1. Mo3WSe6S2 (space group No. 8): MACE-MPA-0+D3(BJ) (machine-learned potential) energy of mixing ΔE_mix (reference states: Mo3WS8 and Mo3WSe8, both in space group Imm2) 9.141 meV per atom